DFT results

a free-standing (100) film of 6 cation layers cut from non-polar orthorhombic (Pbcn) HfO2, indexed on a 4.9 × 5.7 × 5.2 Å cell, with 1 × (O replaced by NH) on each face per 30 Å² cell | PBEsol on r2SCAN+rVV10 geometries (remark: not checked against measurements) | surface energy σ (mean of both faces, relative to the crystal and free NH3 and H2O at 0 K): 2.57 J/m2 | excess energy over the bulk monoclinic (P21/c) polymorph and free NH₃ and H₂O molecules at 0 K: 928.7 meV per cation | E_rel of the parent crystal (reference: bulk monoclinic P21/c): 133.1 meV per cation | substitution energy relative to the clean slab, per O replaced by NH, with NH₃ as reactant and H₂O as by-product (negative if exothermic): 1.193 eV
a (100) superlattice of rutile TiO2 and SnO2, 2 and 1 cation planes in turn, stress-free, space group Pnn2, the ideal rutile cell's axes | LDA (remark: not checked against measurements; the rutile cell can't hold a distortion that may lower it) | lattice parameter a: 4.621 Å | lattice constant b: 4.616 Å | unit-cell edge length c: 3.006 Å | cell volume divided by the number of formula units: 32.06 Å3
amorphous In-Ga mixed oxide with a molar In-to-Ga ratio of 3:1, O atom (bonded to 2 In and 1 Ga; 3.40 Å from the defect) at an O vacancy (charge 0; the missing O was bonded to 2 In and 1 Ga; nearest metals Ga at 1.6 Å, In at 2.2 Å, In at 2.6 Å, Ga at 3.0 Å and In at 3.6 Å) | r²SCAN (remark: such values missed their lab check; a learned potential made the glass) | NQCC C_Q for ¹⁷O: 4.56 MHz | quadrupole asymmetry parameter η: 0.06
layer of adsorbed CH₂CHCH₂ on Ni/Si-terminated NiSi(010) (lattice parameters b < a < c), 1.16 nm² cell | rev-vdW-DF2 (remark: not checked against measurements; lies above a mixture of thinner and denser layers in rev-vdW-DF2) | ΔE_f per adsorbate at 6.1 nm^-2 vs. CH₄(g) and H₂(g), mean: 2.71 eV
step AlCl* + H* ⟶ HCl* + Al* on the mixed Al/Ir-terminated IrAl(110) slab | rev-vdW-DF2 | d(Al–Cl) at the transition state for the bond being cleaved: 3.34 Å | Cl-H separation at the saddle point for the nascent bond: 1.32 Å | magnitude of the imaginary vibrational wavenumber at the saddle point, slab kept rigid: 18 1/cm | net adsorbate charge at the transition state from Bader analysis: 1.16 e | ZPE correction to the forward barrier: 0.00 eV
amorphous indium gallium zinc oxide with an atomic ratio of In:Ga:Zn = 2:2:1, O atom (bonded to 2 In and 1 Zn at 1.93 to 2.18 Å), defect-free, quenched sample 7 | LAK on r2SCAN geometries (remark: such values missed their lab check; a learned potential made the glass) | NQCC C_Q for ¹⁷O: 3.89 MHz
gaseous cod, cod: 1,5-cyclooctadiene | PBE0-D3(BJ) | dipole moment μ: 0.24 D | E_HOMO: -6.86 eV | calculated HOMO-LUMO gap (E_LUMO − E_HOMO): 6.66 eV | vibrational zero-point energy: 474.7 kJ/mol | S°(298 K): 349 J/(mol K)
beta-Si₃N₄, Mg-for-Si substitution (Mg_Si), charge 0, spin 1, about Cs symmetry, nucleus: Si with 4 N at 1.72 to 1.74 Å, 1.74 Å from the atom with the most spin | PBEsol on HSE06 geometries | Voronoi atomic spin population ρ: 0.002 electrons
the gas-phase dissociation GeF4(NH3)⁻ (in loosely held pieces) → GeF3(NH3) + F⁻ | ωB97M-V//ωB97X-D3(BJ) (remark: not checked against measurements) | 0 K dissociation energy: 3.01 eV
substitutional C on the Ta site 0.6 Å below the N-terminated ε-TaN(101̄1) surface, C relaxes off the site | BEEF-vdW on rescaled rev-vdW-DF2 geometries (remark: the same calculation in rev-vdW-DF2 missed its lab check on pure metals; reference state: metastable, as a structure with a displaced host atom lies over 1 eV lower) | seg. energy (ref. like site at depth 3.7 Å, negative favors this site): -4.67 eV
Sb + Cs system (two neutral atoms in free space), lowest electronic state found, relative to the separate atoms | scalar-relativistic CCSD(T) (remark: not checked against measurements) | potential energy of interaction with the atoms 2.8 Å apart: 0.012 eV | potential energy of interaction with the atoms 3 Å apart: -0.506 eV
the reaction OC(O)CFO* → CFC(O)O* + O* on Cu(111) | RPBE//rev-vdW-DF2 (remark: not checked against measurements) | energy change of the surface reaction, each species adsorbed on its own: 2.39 eV
excess Ru atom in non-crystalline MgSiO₃, charge +3, mean over cells' lowest sites | r²SCAN (remark: a learned potential made the glass) | electrons lost by Ru according to Bader charge analysis: 1.54 e | net spin magnetization: 1 Bohr magnetons
atomic H on CO-precovered Ru(0001) (7.9 CO/nm²), 1.02 nm² cell | RPBE//rev-vdW-DF2 (remark: the same calculation in rev-vdW-DF2 missed its lab check on clean surfaces) | formation energy E_f with respect to gaseous H₂: -0.09 eV | change in E_ads with respect to the pristine surface (positive = less strongly bound): 0.38 eV
P42/nmc tetragonal HfO₂ containing 6.25% titanium on the metal sites, stress-free, one quasi-random Hf30Ti2O64 cell | LDA (remark: not checked against measurements; the tetragonal cell is distorted, and is tetragonal only on average; the cell is held, and may deform if free) | direction-averaged optical permittivity: 5.28
5-layer stack of GaS in AbbA BccB CaaC AbbA BccB stacking, sites lettered from the bottom, anions in capitals | HSE06 on r2SCAN+rVV10 geometries (remark: not checked against measurements) | calculated E_gap: 2.49 eV